r2SCAN+rVV10 on rev-vdW-DF2 geometries gives an ordered monolayer of the phosphonic acid C6H6F9O3P (R-PO(OH)2 → RPO3H* + ½ H2, R = 1H,1H,2H,2H-perfluorohexyl) on bare Co(0001) (remark: this kind of calculation missed its lab check) a surface coverage that minimizes the energy per molecule (out of 2.72, 3.17 and 3.81) of 3.81 molecules/nm².

HSE06 ΔSCF on r2SCAN+rVV10 geometries predicts that a C atom (bonded to 3 H and C) of intact adsorbed acetic acid on hydroxyl-terminated alpha-Al2O3(1-102) with 4.1 terminal and 4.1 bridging OH groups per square nanometer (surface coverage 0.82 nm⁻²) (remark: not checked against measurements; a bond of the surface opens) has a C 1s core-level shift (CLS) from the line of C with bonds to 3 H and to C in gas-phase AcOH of -1.54 eV.

HSE06 on r2SCAN geometries gives an O atom (bonded to 2 Ga and 1 Zn; 3.23 Å from the defect) at an O vacancy holding two H (charge +2; as one H on metal and a hydroxyl; the missing O was bonded to 3 Ga and 1 Zn; nearest metals Ga at 1.8 Å, Ga at 2.0 Å, Ga at 2.4 Å, Zn at 2.7 Å and Ga at 3.5 Å) in a-InGaZnO (In:Ga:Zn = 1:4:1) (remark: such values missed their lab check; a learned potential made the glass; the sign means little, as η is near 1) a ¹⁷O quadrupole coupling constant (C_Q) of 3.97 MHz.

HSE06 on r2SCAN geometries gives an O atom (bonded to 2 Ga and 2 Zn; 3.30 Å from the defect) at interstitial H (charge +1; as a hydroxyl; nearest metals Ga at 2.4 Å, Ga at 2.5 Å, Zn at 2.5 Å, Ga at 2.6 Å and Ga at 3.4 Å) in non-crystalline Ga-Zn oxide of metal composition Ga:Zn = 2:1 (remark: such values missed their lab check; a learned potential made the glass; includes a lasting rearrangement of the glass) a ¹⁷O quadrupole coupling constant (C_Q) of 3.30 MHz.

ωB97M-V/C-PCM//B3LYP-D4 gives SiGe etching by aqueous HF2⁻ plus NH4⁺ (cluster SiH(OH)2-GeH3, Si-Ge bond broken) (explicit solvation by 3 extra waters, 1 molar etchant in preassociated form, associative channel) (remark: this method missed its lab check; the change with temperature is unreliable; ωB97M-V's barriers for Ge and SiGe are far above those from measured etch rates) a per-bond log10 TST rate (rate in s⁻¹) for 1 M preassociated etchant at T = 80 °C of 2.2.

DFT-HSE06 gives a Bi_La center in hexagonal La2O3 (charge +1, spin 1/2, about C3v symmetry, nucleus: Bi with 4 O at 2.13 to 2.14 Å, part of the defect, 2.13 Å from the atom with the most spin) (remark: this charge is never the stable one) an atomic spin population (Voronoi partitioning) of 0.193 electrons, an atomic s spin population ρs (PAW sphere) of 0.149 electrons, a PAW-sphere p spin population of the atom of 0.004 electrons and an integrated d spin density inside the atomic PAW sphere of 0.006 electrons.

r2SCAN+rVV10 predicts that rock salt GaN with Be on 4.17% of the cation sites and Zr on 4.17% of the cation sites (stress-free, one quasi-random Ga44Be2Zr2N48 cell) has a cell volume normalized per cation site of 18.94 Å3.

r2SCAN+rVV10 predicts that a vacancy of Pd in free-standing monolayer PdS2 (pentagonal) has a most stable charge state for EF at midgap of 0.00 e.

TASK on r2SCAN geometries predicts that MgZnO2 (Pmc21) with Ge replacing 12.5% of the Zn atoms, i.e. 2.6×10²¹ Ge atoms per cm³ (ordered alloy, periodic neutral dopants, undoped r2SCAN lattice, site symmetry m, no SOC) (remark: not checked against measurements; the host is distorted throughout the cell; another form is close in energy, and other methods may prefer it; the conduction band edge is ill-defined) has an energy of the lowest split conduction-band-edge level in the doped crystal relative to the undoped edge of -2.532 eV, a CB-edge spectral weight in the lowest split level of 28 %, a dopant-induced shift of the second-lowest CBM sublevel of 0.778 eV and a spectral weight carried by the second-lowest level arising from the conduction-band-edge splitting of 64 %.

binary-encounter-Bethe (BEB) theory on G0W0 levels//ωB97X-D3(BJ) gives gaseous YBr2 (name: yttrium dibromide) (remark: not checked against measurements) a Maxwell-averaged electron ionisation rate coefficient ⟨σv⟩ at Te = 2 eV of 1.3e-15 m³/s, a Maxwell-averaged electron ionisation rate coefficient ⟨σv⟩ at Te = 3 eV of 7.1e-15 m³/s, a Maxwell-averaged electron ionisation rate coefficient ⟨σv⟩ at Te = 5 eV of 3.4e-14 m³/s and a Maxwell-averaged electron ionisation rate coefficient ⟨σv⟩ at Te = 10 eV of 1.3e-13 m³/s.

HSE06 on r2SCAN geometries gives an O atom (bonded to 3 In and 1 Zn; 3.41 Å from the defect) at an O vacancy (charge 0; the missing O was bonded to 4 Zn; nearest metals Zn at 1.6 Å, Zn at 1.7 Å, Zn at 1.8 Å, Zn at 2.4 Å and Zn at 3.4 Å) in amorphous In-Zn oxide (In:Zn = 1:2) (remark: such values missed their lab check; a learned potential made the glass) a ¹⁷O quadrupole coupling constant (C_Q) of -1.90 MHz.

DD-r2SCAN predicts that an Ag_Ga center in GaP (spin-polarized, total moment 1 μB at charge state -1 and 0 μB at charge state -2) (remark: such barriers missed their lab check, and real ones can be far lower) has a Marcus hole-capture barrier, q = -2 of 1.14 eV.